Computed values

## Ga₂Mg (space group No. 55), r2SCAN structure, axes c < a < b
LAK + Boltzmann transport with a constant relaxation time results
remark: the same calculation in r2SCAN missed its lab check on Hall coefficients for a constant mean free path; so anisotropic that a polycrystal's value can lie far from the mean
initial slope dρ_H/dB of the ordinary Hall resistivity for B ∥ a at 295 K (negative if electron-like): 1.42 ×10⁻¹⁰ m³/C
weak-field ordinary Hall coefficient at 295 K with the magnetic field along the b axis: -0.005 ×10⁻¹⁰ m³/C
normal Hall coefficient at 295 K in a weak magnetic field parallel to c (negative for n-type conduction): 8.09 ×10⁻¹⁰ m³/C
direction-averaged ordinary low-field Hall coefficient R_H at 295 K (negative for electrons): 3.17 ×10⁻¹⁰ m³/C

## Mo (space group No. 229), in shear on (110) along [1-10], other stresses relaxed
DFT (r2SCAN) results
normal strain ε_n across the shear plane at γ = 1.4%: 0.0 %
normal strain ε_n across the shear plane at γ = 3.5%: 0.1 %
normal strain ε_n across the shear plane at γ = 7%: 0.4 %
normal strain ε_n across the shear plane at γ = 10.5%: 1.1 %
normal strain ε_n across the shear plane at γ = 14%: 2.1 %
normal strain ε_n across the shear plane at γ = 15.8%: 2.9 %

## [Co(NH₃)₆]3+ cation in aqueous media, octahedral, singlet
ωB97M-V/SMD//B3LYP-D4 with no outer waters results
HOMO energy: -12.407 eV
lowest unoccupied MO energy (orbital may be spatially diffuse): 0.176 eV
implicit solvation energy: -1845.1 kJ mol⁻¹
dipole moment in the center-of-mass frame: 0.03 D

## the gas-phase reaction InMe2(OPh) → InMe2 + OPh
a collision-limit estimate on ωB97M(2)//PBE0-D3(BJ) results
remark: not checked against measurements
log10(k∞,max/s⁻¹) at 200 °C: -12.9
log10(k∞,max/s⁻¹) at 300 °C: -7.3
log10(k∞,max/s⁻¹) at 400 °C: -3.3

## clean Si(001)-2×1, with its top layer of P, neutral Sn atom on Si's site, 2.36 nm² cell
HSE06-D3(BJ)//r2SCAN+rVV10 results
remark: r2SCAN+rVV10 missed its lab check; includes a rearrangement of the surface
segregation energy from the ninth atomic layer to the third atomic layer (under a dimer row) (negative if favourable): 0.45 eV

## HCHO adsorbed on Si-terminated tetragonal MoSi2(112)
optB88-vdW//rev-vdW-DF2 results
remark: the same calculation in rev-vdW-DF2 missed its lab check
adsorption energy (negative values indicate binding): -1.82 eV
formation energy w.r.t. CH₄(g) + H₂O(g) + H₂(g): 0.44 eV

## 4H-SiC (space group P63mc), interstitial O next to interstitial O, 4H polytype, charge +1, spin 1/2, about Cs symmetry, nucleus: Si with 2 O at 1.58 to 1.70 Å and 2 C at 1.78 Å, 2.61 Å from the atom with the most spin
r2SCAN on HSE06 geometries results
remark: this charge is never the stable one
Voronoi spin population of the atom: 0.019 electrons

## Ru adatom on Ni(111)
RPBE results
remark: the same calculation in r2SCAN+rVV10 missed its lab check on metal adatoms
E_ad, free-atom reference (negative for exothermic adsorption): -3.971 eV

## amorphous In-Ga-Zn-O (In:Ga:Zn = 2:2:1), O atom (bonded to 1 In and 2 Ga at 1.82 to 2.34 Å), defect-free, quenched sample 7
r2SCAN with semicore states results
remark: such values missed their lab check; a learned potential made the glass
¹⁷O quadrupole coupling constant (C_Q): -4.83 MHz

## gas-phase dissociation ZrCl3(OPh) → ZrCl2(OPh) + Cl
PBE0-D3(BJ)//ωB97X-D3(BJ) results
remark: not checked against measurements
dissociation energy at 0 K: 4.94 eV

## Si(001)-(2×1) with all other surface sites capped by H, reaction SiH3CH3(g) → SiH2CH3* + H* (dissociative adsorption) at the two atoms of one dimer (bare Ge and bare Ge), 2.36 nm² cell
HSE06-D3(BJ)//r2SCAN+rVV10 results
remark: not checked against measurements
adsorption energy of the reactant before it reacts (negative values mean binding): -0.56 eV
reaction energy with the separated reactants as the zero of energy, to the product: -1.99 eV

## hydroxylated w-ZnO(0001) with a bridging OH coverage of 5.6 nm⁻², C atom (in C2F3O2; bonded to 3 F and C) of the adsorbed product of the step OH* + CF3COOH → O2CCF3* + H2O, coverage 0.92 per nm²
r2SCAN on r2SCAN+rVV10 geometries results
remark: the slab has an unscreened polarization field; the product may have lower forms; less sure, as electrons probably drifted into a level that the hole pulls down
final-state partial charge on C from Bader analysis, including the charge of the core hole: 0.93 e
change in adsorbate Bader electron population from the ground state to the core-hole state (overestimates electron transfer): 0.16

## wurtzite InN (space group No. 186), Hᵢ center, charge +1, no free-carrier scattering, 1e20 defects/cm³, 300 K, relaxation-time approximation
PBEsol (partly with r2SCAN force constants) + T-matrix and Boltzmann transport results
remark: the same calculation in r2SCAN missed its lab check on dopants that give free carriers; the defect's scattering is probably a little low; from a small supercell, whose images affect the defect strongly; the host's gap nearly or wholly closes in this functional; rough, as an atom is too loosely held to be harmonic
ν at 50% cumulative κ_L: 1.7 THz
phonon mean free path (MFP) at which cumulative κ reaches 50% of the total: 240 nm

## Rh₃W (space group No. 194)
DFT (r2SCAN) results
remark: not checked against measurements
(ρ₀λ)_a, constant mean free path: 11.6 ×10⁻¹⁶ Ω m²
resistivity–mean free path product for transport along c, constant-λ approximation: 8.23 ×10⁻¹⁶ Ω m²
orientation-averaged ρ₀λ figure of merit in the constant-mean-free-path approximation: 10.2 ×10⁻¹⁶ Ω m²

## PF₃ adsorbed on the Co(0001) surface
RPBE//rev-vdW-DF2 results
remark: the same calculation in rev-vdW-DF2 missed its lab check
adsorption energy (negative values indicate binding): -0.85 eV
formation energy w.r.t. HF(g) + PH₃(g) + H₂(g): -1.87 eV

## adsorbed SiBr₂Cl on Si-terminated Mo₃Si(110)
RPBE//rev-vdW-DF2 results
remark: the same calculation in rev-vdW-DF2 missed its lab check
formation energy (gas-phase reference states: HCl, SiH₄, HBr, H₂): -2.68 eV

## gaseous RuCpCl(CO)2⁺, doublet, cation of: dicarbonylchloro(cyclopentadienyl)ruthenium
ωB97X-D3(BJ) results
q_Hirshfeld(Ru): 0.44 e
Hirshfeld (stockholder) charge of coordinated cyclopentadienyl: 0.40 e
q_Hirshfeld(Cl): -0.12 e
Hirshfeld fragment charge of each CO ligand: 0.14 e
Hirshfeld spin density on Ru: 0.56
Hirshfeld spin population of the cyclopentadienyl (Cp) group: 0.09

## H-terminated Si(100)-(2×1), one H per surface dimer atom, full inhibitor layer of ethanol (bound by EtOH → C2H5O* + H*, opening a bond of the surface), 1.18 nm² cell, 3.4 molecules per nm²
r2SCAN+rVV10 results
remark: this layer may not form
average O-Si bond length to the surface: 1.65 Å
change in the cell's dipole moment from the uninhibited surface (positive if its positive end points outward): 0.42 e Å

## aqueous cleavage of the Si-Si bond of SiH-Si at a corner of a ten-atom cage cut from silicon and capped with H, as on a (111) face (a cluster model of silicon) by F⁻, 3 further explicit waters, etchant at 1 mol/L, associative path
PBE0-D3(BJ)/SMD//B3LYP-D4 results
remark: this method missed its lab check
Gibbs energy ΔG of the post-reactive complex relative to the reactants at infinite separation (25 °C): 26.9 kJ mol⁻¹

## gaseous triethylindium (InEt3), C atom (bonded to 3 H and C; one of 3 alike), isolated molecule
r2SCAN+rVV10 results
interatomic distance between bonded C and H atoms: 1.09 Å
d(C–C): 1.53 Å

## amorphous Si₃N₄ with surface densities of 4.3 NH₂ and 4.3 NH per nm², MoCl5 adsorbed on a full inhibitor layer of butylamine (bound by BuNH2 → C4H11N*; 1.7 per nm²), 1.16 nm² cell
rev-vdW-DF2//r2SCAN+rVV10 results
remark: not checked against measurements; one patch of a glass that a learned potential made; the slab has a lower form
energy of molecular adsorption, with negative values meaning bound: -1.98 eV

## amorphous SiO₂ film surface with an areal OH density of 4.1/nm², reaction O-H* + RuO4 → O-RuO3(OH)* at a full inhibitor layer of 2,2,6,6-tetramethyl-3,5-heptanedione (enol) (bound by Hthd + OH* → C11H19O2* + H2O; 1.4 per nm²), less one molecule per cell,, 1.45 nm² cell
rev-vdW-DF2//r2SCAN+rVV10 results
remark: not checked against measurements; one patch of a glass that a learned potential made; the slab has a lower form
transition-state energy referenced to the reactants at infinite separation: 0.73 eV
ΔE‡ (from the adsorbed state): 1.12 eV
transition-state destabilization by the inhibitor (positive if raised), inhibited minus uninhibited surface at their respective best sites: 0.02 eV
ΔE, separated reactants → adsorbed products: 0.61 eV

## amorphous In-Ga-Zn-O (In:Ga:Zn = 1:2:1), O atom (bonded to 2 Ga and 1 Zn; 3.13 Å from the defect) at interstitial H (charge -1; as a hydroxyl; nearest metals Zn at 2.4 Å, Ga at 2.5 Å, Zn at 2.6 Å, Ga at 2.7 Å and Zn at 2.7 Å)
LAK on r2SCAN geometries results
remark: such values missed their lab check; a learned potential made the glass; it may ionize in a larger cell; metals trap two of the electrons, and in HSE06 such forms are almost never as stable as charge +1
¹⁷O quadrupole coupling constant (C_Q): 4.62 MHz

## tetragonal (P42/nmc) Hf0.5Zr0.5O2 with Gd on 6.25% of the cation sites, Ti on 3.12% of the cation sites and compensating vacancies on 1.56% of the O sites, stress-free, one quasi-random Zr15Hf14Gd2TiO63 cell
DFT (r2SCAN) results
remark: not checked against measurements
shortest lattice parameter of the pseudocubic cell: 5.098 Å
intermediate edge length of the pseudocubic cell: 5.099 Å
longest cell edge in the pseudocubic setting: 5.192 Å